A W-for-Zr substitution (WZr) in m-ZrO2 (net spin 0 μB at charge +2 and 1 μB at charge +1) was studied in DD-r2SCAN (remark: such barriers missed their lab check, and real ones can be far lower), where its classical capture barrier from the configuration-coordinate curves (electron capture at charge +2) equals 0.91 eV and its Marcus capture barrier (electron capture at charge +2) equals 0.90 eV.
Lu- and Nb-codoped o-Hf0.5Zr0.5O2 (Pca2₁), Lu at 12.5% and Nb at 12.5% of the cation sublattice (stress-free, one quasi-random Hf12Zr12Lu4Nb4O64 cell) was studied in DFT (PBEsol) (remark: not checked against measurements), where its Hill bulk modulus equals 198 GPa and its Hill shear modulus equals 102 GPa.
A free-standing 0.76 nm thick (100) film of Rh (Fm-3m) (4 atomic layers, with 6.9 Cl atoms/nm² adsorbed in an ordered layer on the top face, 300 K, current along [011]) was studied in r2SCAN meta-GGA (remark: not checked against measurements), where its ballistic conductance per width (Fermi level shifted by -0.2 eV) equals 16.3 G₀/nm, its ballistic conductance per width (Fermi level shifted by -0.1 eV) equals 14.8 G₀/nm, its ballistic conductance per width (Fermi level shifted by +0.1 eV) equals 12.2 G₀/nm and its ballistic conductance per width (Fermi level shifted by +0.2 eV) equals 10.8 G₀/nm.
gaseous SiBr⁺ (singlet, cation of: bromosilylidyne radical) was studied in ωB97X-D3(BJ), where its zero-point energy equals 0.034 eV and its harmonic wavenumber equals 553 cm-1.
Butyl(dimethylamino)dimethylsilane adsorbed on bare copper(111) (1.48 nm² cell) was studied in r2SCAN+rVV10, where its change in the cell's dipole moment on adsorption (positive if its positive end points outward) equals 0.84 e Å, its change in work function on adsorption equals -1.02 eV, its zero-point correction to the adsorption energy equals -0.02 eV and its harmonic entropy of adsorption (250 °C, 1 bar) equals -216 J/(mol K).
AlCl3 adsorbed on bare α-Al2O3(1-102) (coverage 0.82 per nm², intact) was studied in HSE06-D3//r2SCAN+rVV10 (remark: not checked against measurements; counts from the monomer, though the vapour can be largely dimers), where its adsorption energy (negative if bound) equals -3.92 eV.
CHCHCHC adsorbed on Si-terminated tetragonal MoSi2(112) was studied in r2SCAN+rVV10//rev-vdW-DF2 (remark: the same calculation in rev-vdW-DF2 missed its lab check), where its formation energy (against CH4(g) and H2(g)) equals 4.85 eV.
Within r2SCAN-D4//ωB97X-D3(BJ), dissociative ionization of gaseous SiFClBr into SiFCl + Br⁺ + 2 e⁻ by electron impact (remark: not checked against measurements) is found to have a thermochemical threshold energy at 0 K of 14.22 eV.
a 180° domain wall on the (110) plane of Pca2_1 HfO2 (with the tetragonal pattern kept and the polar layers in register) was studied in r2SCAN+rVV10 (remark: not checked against measurements), where its calculated band gap (of a single domain, on the supercell's k-mesh) equals 4.99 eV, its calculated band gap (with the walls, on the supercell's k-mesh) equals 4.94 eV, its valence band edge relative to a single domain's equals 0.07 eV and its conduction band edge relative to a single domain's equals 0.02 eV.
a single H atom inserted into amorphous Ti37Al27C36 (mean over cells, without zero-point energy) was studied in RPBE on rescaled r2SCAN geometries (remark: not checked against measurements; for H in metallic glasses such barriers are mostly above the measured ones; a learned potential made the glass), where its activation energy of permeation (per atom, from H2 gas) equals 0.67 eV and its activation energy of diffusion equals 0.93 eV.
An O atom (bonded to 1 In, 1 Ga and 1 Zn at 1.92 to 2.08 Å) in amorphous InGaZnO4 quenched at 270 K/ps (defect-free, quenched sample 2) was studied in HSE06 on r2SCAN geometries (remark: such values missed their lab check; a learned potential made the glass), where its quadrupole coupling C_Q of ¹⁷O equals -4.57 MHz.
One N2 molecule in Si2N2O with an amorphous structure was studied in rev-vdW-DF2 on r2SCAN+rVV10 geometries (remark: not checked against measurements; a learned potential made the glass; for the intact gas, which may also react with the glass), where its barrier to permeation (highest point of the easiest path through the glass, relative to the free gas, median over 5 cells) equals 4.25 eV and its barrier to diffusion (highest point of the easiest path through the glass, relative to the lowest site, median over 5 cells) equals 3.60 eV.
HF2⁻-mediated Ge–Si bond scission in the SiGe model cluster Ge(SiH3)F2-SiH3 in water (3 further explicit waters, etchant at 1 mol/L, an alternative to the lowest path found, associative path) was studied in LC-ωPBE-D3(BJ)/SMD//B3LYP-D4 (remark: this method missed its lab check; ωB97M-V's barriers for Ge and SiGe are far above those from measured etch rates), where its Gibbs energy barrier at 25 °C (largest rise from the reactants or any minimum reached first) equals 162.1 kJ/mol.
SiClF3 adsorbed on Si-terminated ZrSi2(021) (axes c < a < b) was studied in r2SCAN+rVV10//rev-vdW-DF2 (remark: the same calculation in rev-vdW-DF2 missed its lab check), where its adsorption energy (negative if bound) equals -0.28 eV and its formation energy (against HF(g), SiH4(g), HCl(g) and H2(g)) equals -5.26 eV.
the gas-phase reaction ScCp2(NHMe) → ScCp2 + NHMe was studied in ωB97M-V//PBE0-D3(BJ) (remark: not checked against measurements), where its bond dissociation enthalpy at 298 K equals 351.6 kJ/mol, its Gibbs energy of reaction at 298 K and 1 bar equals 292 kJ/mol, its Gibbs energy of reaction at 500 K and 1 bar equals 253 kJ/mol and its Gibbs energy of reaction at 700 K and 1 bar equals 214 kJ/mol.
Within PBEsol at r2SCAN's lattice, a substitutional N dopant (NC) in cubic diamond (C) (charge 0, C3v symmetry, atom: the defect's N, with 3 C as neighbours) is found to have a single-atom (Einstein) wavenumber (stiffest axis, with all other atoms held) of 938 cm-1.
An ordered monolayer of the thiol C11H24OS (R-SH → RS* + ½ H2, R = 11-hydroxyundecyl) on (110) face of bare molybdenum (4.77 molecules per nm², 1 per cell) was studied in rev-vdW-DF2, where its number of gauche bonds in the tails equals 0 per cell, its mean number of bonds to the surface equals 3 per molecule and its mean bond length from the molecule's S to the surface's Mo equals 2.47 Å.
C on Ge's site in diamond-cubic Ge (Fd-3m) (at the measured lattice, charge 0, Td symmetry, local vibrational mode: the only one, 3-fold degenerate) was studied in RPBE, where its harmonic wavenumber (64-site cell, one k-point) equals 522 cm-1.
An In atom (bonded to 6 O at 2.09 to 2.31 Å) in amorphous InZnO_x (In/Zn = 1/1) (defect-free, quenched sample 3) was studied in LAK on r2SCAN geometries (remark: such values missed their lab check, which had only other elements; a learned potential made the glass), where its quadrupole coupling C_Q of ¹¹⁵In equals 216 MHz.
Within scalar-relativistic LDA, an isolated Be⁰–Ga⁰ atom pair (lowest electronic state found, spin-unrestricted) (remark: unlike r2SCAN's) is found to have a net number of unpaired spins (0.7 Å apart) of 1, a net number of unpaired spins (0.8 Å apart) of 1 and a net number of unpaired spins (1.8 Å apart) of 1.
Ca in an interstitial position (Ca_i) in bixbyite In2O3 (in the lowest form on its migration path) was studied in DFT (PBEsol) (remark: not checked against measurements), where its relaxation volume (charge +2, Fermi level at the valence band top) equals 16.3 Å³ and its relaxation volume (charge +2, Fermi level at the conduction band bottom) equals 26.9 Å³.
the gas-phase reaction Si(CH3)3(NHSi(CH3)3) + Si(OH)(OSiH3)3 → Si(CH3)3(OSi(OSiH3)3) + Si(CH3)3(NH2) (second reactant: a molecular model of a lone silanol; surface modeled: silica) was studied in ωB97X-D3(BJ), where its Si-O distance (new bond in the first product) equals 1.66 Å, its Si-O Mayer bond order (new bond in the first product) equals 1.03, its Hirshfeld charge on the Si at the reaction site in the first product equals 0.46 e, its H-N distance (new bond in the second product) equals 1.01 Å and its H-N Mayer bond order (new bond in the second product) equals 0.95.
Within RPBE on PBEsol geometries, Cl interstitial at the (1/2)⟨110⟩ dislocation of 60° character in Ir (Fm-3m, cubic) (Burgers vector 1/2⟨110⟩, line along ⟨110⟩, glide plane (111), one defect per 8.1 Å of line) (remark: the same calculation in r2SCAN missed its lab check in other metals) is found to have a binding energy to the dislocation (positive if they attract) of 5.38 eV.
the gas-phase dissociative ionization e⁻ + SiH3(OSiMe3) → SiH2(OSiMe3)⁺ + H + 2 e⁻ was studied in PBE0-D3(BJ)//ωB97X-D3(BJ) (remark: not checked against measurements), where its thermochemical threshold energy at 0 K equals 10.48 eV.